DFT results

When a neutral Mo-on-vanadium antisite (site 1 of 2) in ordered VW$_{0.5}$Mo$_{0.5}$S$_{4}$ (space group P3m1) (36-atom cell, chemical potentials of the pure elements) is calculated with rVV10, the defect formation energy is 0.3 eV. We ran SevenNet-l3i5 (machine-learned potential) on a neutral Zn vacancy (4-fold site) in Sr$_{2}$Ag$_{4}$Zn$_{3}$In (space group P-4m2) (30-atom cell, chemical potentials of the pure elements) and found that its defect formation energy is 0.6 eV. We ran DFT-LDA on a neutral Sc vacancy in discandium carbide (space group R-3m) (36-atom supercell, Sc-rich conditions) (remark: doubtful: it includes the strain energy of another functional's geometry) and found that its defect formation energy is 4.2 eV. When a neutral Ga vacancy (next to 1 In, 1 Se and 2 Te) in a sheet of ordered In$_{0.5}$Ga$_{0.5}$Se$_{0.75}$Te$_{0.25}$ (32-atom cell, chemical potentials of the pure elements) is calculated with GGA-PBEsol, the defect formation energy is 2.0 eV. When a neutral Si vacancy (site 2 of 3) in GeSi$_{5}$C$_{5}$Sn (space group P2) (24-atom cell, chemical potentials of the pure elements) is calculated with SCAN (remark: doubtful: it includes the strain energy of another functional's geometry), the defect formation energy is 2.3 eV. When a neutral Te vacancy (site 3 of 4) in ordered Cd$_{0.75}$Zn$_{0.25}$Te (space group Pm) (32-atom cell, chemical potentials of the pure elements) is calculated with optB86b-vdW (remark: doubtful: it includes the strain energy of another functional's geometry), the defect formation energy is 2.4 eV. We ran r²SCAN on a neutral W vacancy (site 3 of 3) in NbW$_{3}$SSe$_{7}$ (space group Pm) (24-atom cell, chemical potentials of the pure elements) (remark: doubtful: it includes the strain energy of another functional's geometry) and found that its defect formation energy is 4.5 eV. We ran MACE-MPA-0 (machine-learned potential) on a neutral Al vacancy (site 2 of 2) in ordered In$_{0.125}$Ga$_{0.625}$Al$_{0.25}$N (space group P-42m) (32-atom cell, chemical potentials of the pure elements) and found that its defect formation energy is 8.2 eV. We ran MS1 on a neutral interstitial H atom in Fe$_{2}$Pd$_{6}$Au (space group Fmmm) (27-atom cell, chemical potentials of the pure elements) (remark: doubtful: it includes the strain energy of another functional's geometry) and found that its defect formation energy is 0.1 eV. When a neutral Sb vacancy (site 4 of 8) in ordered Ga$_{0.125}$Al$_{0.875}$Sb (space group Cm) (32-atom cell, chemical potentials of the pure elements) is calculated with OFR2 (remark: doubtful: it includes the strain energy of another functional's geometry), the defect formation energy is 3.4 eV. We ran GGA-PBEsol on a neutral Pt vacancy in BaPtBi (space group P-6m2) (24-atom cell, chemical potentials of the pure elements) and found that its defect formation energy is 0.6 eV. We ran PET-OMat-S (machine-learned potential) on a neutral Te vacancy (site 5 of 5) in Cd$_{4}$Hg$_{3}$Se$_{2}$Te$_{5}$ (space group P1) (28-atom cell, chemical potentials of the pure elements) and found that its defect formation energy is 1.2 eV. When a neutral Si vacancy (8-fold site) in BaPd$_{6}$Si$_{4}$ (space group P-6m2) (33-atom cell, chemical potentials of the pure elements) is calculated with MACE-MPA-0 (machine-learned potential), the defect formation energy is 0.9 eV. When a neutral Mn-on-Pt antisite in ZrMnPt$_{2}$ (space group P4/mmm) (32-atom cell, chemical potentials of the pure elements) is calculated with r²SCAN, the defect formation energy is 1.4 eV. We ran GGA-PBEsol on a neutral Zn vacancy in Sc$_{2}$ZnAl$_{3}$ (space group Pmm2) (36-atom cell, chemical potentials of the pure elements) and found that its defect formation energy is 1.7 eV. When a neutral Sn-on-Ge antisite (site 4 of 4) in ordered Sn$_{0.125}$Si$_{0.375}$Ge$_{0.5}$ (space group Fmm2) (32-atom cell, chemical potentials of the pure elements) is calculated with r²SCAN, the defect formation energy is 0.6 eV. When a neutral Zn interstitial in Zn3GeSb4 (space group I-42m) (32-atom cell, from the pure elements) is calculated with r²SCAN, the defect formation energy is -0.2 eV. We ran DFT-LDA on a neutral Zn vacancy (site 2 of 2) in MgSnZn$_{2}$O$_{4}$ (space group Cm) (32-atom cell, chemical potentials of the pure elements) (remark: doubtful: it includes the strain energy of another functional's geometry) and found that its defect formation energy is 0.9 eV. When a neutral interstitial N atom in NbVB (space group I4/mmm) (30-atom cell, chemical potentials of the pure elements) is calculated with GGA-PBEsol, the defect formation energy is 0.7 eV. We ran rev-vdW-DF2 on a neutral Si vacancy (5-fold site) in Ca$_{2}$Rh$_{4}$AlSi$_{3}$ (space group P-4m2) (40-atom cell, chemical potentials of the pure elements) (remark: doubtful: it includes the strain energy of another functional's geometry) and found that its defect formation energy is 3.1 eV. When a neutral Rh vacancy in LaRhGe$_{2}$ (space group Cmcm) (32-atom cell, chemical potentials of the pure elements) is calculated with HSE (remark: doubtful: it includes the strain energy of another functional's geometry), the defect formation energy is 2.4 eV. When a neutral Nb vacancy in Ba$_{2}$GaNbO$_{6}$ (space group P4/mmm) (40-atom cell, chemical potentials of the pure elements) is calculated with GGA-PBEsol, the defect formation energy is 15.3 eV. We ran DFT-LDA on a neutral O interstitial in SnGe3O8 (space group C2/m) (36-atom cell, from the pure elements) (remark: doubtful: it includes the strain energy of another functional's geometry) and found that its defect formation energy is 2.6 eV. We ran r²SCAN on a neutral Ga-on-Sc antisite (next to 3 N) in Sc$_{4}$Ga$_{2}$CN (space group P-3m1) (32-atom cell, chemical potentials of the pure elements) and found that its defect formation energy is 2.5 eV.